With r2SCAN+U, we obtain for Lu2MgO6W (space group P1) a density-of-states mass of conduction electrons of 11 m_0, an effective DOS N_c (T = 300 K) of 9.4e+20 cm⁻³, an energy offset of the next same-spin conduction band of 0.82 eV, a hole mass of 13 m_0, a valence-band density-of-states effective mass of 13 m_0 and a N_V (300 K) of 1.1e+21 cm⁻³.
With r2SCAN, we obtain for AuCs2O4Pd (space group Amm2) a density-of-states mass of conduction electrons of 4.7 m_0, an effective DOS N_c (T = 300 K) of 2.5e+20 cm⁻³, an energy offset of the next same-spin conduction band of 0.02 eV, a ΔE from CBM to opposite-spin CBM of 1.80 eV, a hole mass of 1.5 m_0 and a valence-band density-of-states effective mass of 2.5 m_0.
With r2SCAN+U, we obtain for O16P4V3 (space group P21/c) a density-of-states mass of conduction electrons of 2.9 m_0, an effective DOS N_c (T = 300 K) of 1.3e+20 cm⁻³, an energy offset of the next same-spin conduction band of 0.00 eV, a ΔE from CBM to opposite-spin CBM of 0.86 eV, a hole mass of 8.5 m_0 and a valence-band density-of-states effective mass of 7.3 m_0.
Calculations on LaO4SrV (space group I4mm) with r2SCAN+U yield a density-of-states mass of conduction electrons of 2.2 m_0, an effective DOS N_c (T = 300 K) of 8.5e+19 cm⁻³, an energy offset of the next same-spin conduction band of 0.88 eV, a hole mass of 9.4 m_0, a valence-band density-of-states effective mass of 12 m_0 and a N_V (300 K) of 1.1e+21 cm⁻³.
Calculations on BrCsF2Tl2 (space group P21/m) with r2SCAN+rVV10 yield a density-of-states mass of conduction electrons of 1.6 m_0, an effective DOS N_c (T = 300 K) of 5.1e+19 cm⁻³, an energy difference between the first and second conduction bands of 0.25 eV, a hole mass of 3.0 m_0, a valence-band density-of-states effective mass of 2.8 m_0 and a N_V (300 K) of 1.2e+20 cm⁻³.
With r2SCAN, we obtain for AlH6KRb2 (space group Fm-3m) a density-of-states mass of conduction electrons of 0.40 m_0, an effective DOS N_c (T = 300 K) of 6.4e+18 cm⁻³, an energy difference between the first and second conduction bands of 2.19 eV, a hole mass of 8.7 m_0, a valence-band density-of-states effective mass of 21 m_0 and a N_V (300 K) of 2.4e+21 cm⁻³.
Calculations on Cl6CuFr2Y (space group Fm-3m) with r2SCAN+rVV10 yield a density-of-states mass of conduction electrons of 6.1 m_0, an effective DOS N_c (T = 300 K) of 3.8e+20 cm⁻³, an energy difference between the first and second conduction bands of 0.00 eV, a hole mass of 3.0 m_0, a valence-band density-of-states effective mass of 15 m_0 and a N_V (300 K) of 1.5e+21 cm⁻³.
With r2SCAN+rVV10, we obtain for C10H4Cl5NO2S (space group P-1) a density-of-states mass of conduction electrons of 8.4 m_0, an effective DOS N_c (T = 300 K) of 6.1e+20 cm⁻³, an energy difference between the first and second conduction bands of 0.08 eV, a hole mass of 6.4 m_0, a valence-band density-of-states effective mass of 7.5 m_0 and a N_V (300 K) of 5.2e+20 cm⁻³.
With r2SCAN, we obtain for AlF4Li (space group P21/c) a density-of-states mass of conduction electrons of 0.61 m_0, an effective DOS N_c (T = 300 K) of 1.2e+19 cm⁻³, an energy difference between the first and second conduction bands of 3.98 eV, a hole mass of 3.8 m_0, a valence-band density-of-states effective mass of 7.7 m_0 and a N_V (300 K) of 5.3e+20 cm⁻³.
Calculations on CdPSbSr2 (space group Cmc21) with r2SCAN+rVV10 yield a density-of-states mass of conduction electrons of 0.18 m_0, an effective DOS N_c (T = 300 K) of 1.9e+18 cm⁻³, an energy difference between the first and second conduction bands of 0.54 eV, a hole mass of 0.47 m_0, a valence-band density-of-states effective mass of 0.73 m_0 and a N_V (300 K) of 1.6e+19 cm⁻³.
With r2SCAN+rVV10, we obtain for As4MoNa6 (space group P63mc) a density-of-states mass of conduction electrons of 6.6 m_0, an effective DOS N_c (T = 300 K) of 4.2e+20 cm⁻³, an energy difference between the first and second conduction bands of 0.00 eV, a hole mass of 1.7 m_0, a valence-band density-of-states effective mass of 5.0 m_0 and a N_V (300 K) of 2.8e+20 cm⁻³.
With r2SCAN, we obtain for F8Na2SrTh (space group I-4m2) a density-of-states mass of conduction electrons of 1.4 m_0, an effective DOS N_c (T = 300 K) of 4.3e+19 cm⁻³, an energy difference between the first and second conduction bands of 0.02 eV, a hole mass of 4.7 m_0, a valence-band density-of-states effective mass of 4.6 m_0 and a N_V (300 K) of 2.4e+20 cm⁻³.
Calculations on ClI2NbO (space group C2) with r2SCAN+rVV10 yield a density-of-states mass of conduction electrons of 8.5 m_0, an effective DOS N_c (T = 300 K) of 6.2e+20 cm⁻³, an energy difference between the first and second conduction bands of 0.05 eV, a hole mass of 2.5 m_0, a valence-band density-of-states effective mass of 3.7 m_0 and a N_V (300 K) of 1.8e+20 cm⁻³.
With r2SCAN, we obtain for N7P3Pm2 (space group C2/c) a density-of-states mass of conduction electrons of 1.2 m_0, an effective DOS N_c (T = 300 K) of 3.5e+19 cm⁻³, an energy difference between the first and second conduction bands of 0.03 eV, a hole mass of 1.9 m_0, a valence-band density-of-states effective mass of 2.0 m_0 and a N_V (300 K) of 6.9e+19 cm⁻³.
With r2SCAN+rVV10, we obtain for C16H19NO2 (space group P21) a density-of-states mass of conduction electrons of 4.7 m_0, an effective DOS N_c (T = 300 K) of 2.5e+20 cm⁻³, an energy difference between the first and second conduction bands of 0.05 eV, a valence-band density-of-states effective mass of 16 m_0, a N_V (300 K) of 1.7e+21 cm⁻³ and an energy separation between the two highest valence bands of 0.00 eV.
With r2SCAN+U, we obtain for MgMn3O13P3 (space group P21/m) a density-of-states mass of conduction electrons of 5.1 m_0, an effective DOS N_c (T = 300 K) of 2.8e+20 cm⁻³, an energy offset of the next same-spin conduction band of 0.01 eV, a hole mass of 24 m_0, a valence-band density-of-states effective mass of 9.5 m_0 and a N_V (300 K) of 7.3e+20 cm⁻³.
With r2SCAN+U, we obtain for Cu2Fe3V(PO4)6 (space group P1) a density-of-states mass of conduction electrons of 6.6 m_0, an effective DOS N_c (T = 300 K) of 4.2e+20 cm⁻³, an energy offset of the next same-spin conduction band of 0.28 eV, a ΔE from CBM to opposite-spin CBM of 0.33 eV, a hole mass of 12 m_0 and a valence-band density-of-states effective mass of 5.5 m_0.
Calculations on InS6ScY2 (space group R3) with r2SCAN yield a density-of-states mass of conduction electrons of 2.7 m_0, an effective DOS N_c (T = 300 K) of 1.1e+20 cm⁻³, an energy difference between the first and second conduction bands of 0.81 eV, a hole mass of 1.4 m_0, a valence-band density-of-states effective mass of 1.5 m_0 and a N_V (300 K) of 4.6e+19 cm⁻³.
Calculations on InNaOS (space group Pmc21) with r2SCAN yield a density-of-states mass of conduction electrons of 0.31 m_0, an effective DOS N_c (T = 300 K) of 4.4e+18 cm⁻³, an energy difference between the first and second conduction bands of 2.10 eV, a hole mass of 2.0 m_0, a valence-band density-of-states effective mass of 3.6 m_0 and a N_V (300 K) of 1.7e+20 cm⁻³.
With r2SCAN+rVV10, we obtain for C16H16BeN2O3 (space group P-1) a density-of-states mass of conduction electrons of 3.7 m_0, an effective DOS N_c (T = 300 K) of 1.8e+20 cm⁻³, an energy difference between the first and second conduction bands of 0.17 eV, a hole mass of 11 m_0, a valence-band density-of-states effective mass of 10 m_0 and a N_V (300 K) of 8.5e+20 cm⁻³.
Calculations on ordered Cs1.5Li0.5MgCl4 (space group P-3m1) with r2SCAN+rVV10 yield a density-of-states mass of conduction electrons of 0.44 m_0, an effective DOS N_c (T = 300 K) of 7.2e+18 cm⁻³, an energy difference between the first and second conduction bands of 1.14 eV, a hole mass of 15 m_0, a valence-band density-of-states effective mass of 18 m_0 and a N_V (300 K) of 2e+21 cm⁻³.
With r2SCAN+U, we obtain for NaCo2(SeO4)2(OH)·H2O (space group Cm) a density-of-states mass of conduction electrons of 0.55 m_0, an effective DOS N_c (T = 300 K) of 1e+19 cm⁻³, an energy offset of the next same-spin conduction band of 0.44 eV, a hole mass of 4.7 m_0, a valence-band density-of-states effective mass of 4.5 m_0 and a N_V (300 K) of 2.4e+20 cm⁻³.
With r2SCAN, we obtain for double perovskite Ca2LaNbO6 a density-of-states mass of conduction electrons of 1.5 m_0, an effective DOS N_c (T = 300 K) of 4.5e+19 cm⁻³, an energy difference between the first and second conduction bands of 0.00 eV, a hole mass of 3.9 m_0, a valence-band density-of-states effective mass of 5.2 m_0 and a N_V (300 K) of 3e+20 cm⁻³.
With r2SCAN, we obtain for AsBa2F2SbZn2 (space group P4mm) a density-of-states mass of conduction electrons of 0.37 m_0, an effective DOS N_c (T = 300 K) of 5.6e+18 cm⁻³, an energy difference between the first and second conduction bands of 1.27 eV, a hole mass of 0.45 m_0, a valence-band density-of-states effective mass of 2.7 m_0 and a N_V (300 K) of 1.1e+20 cm⁻³.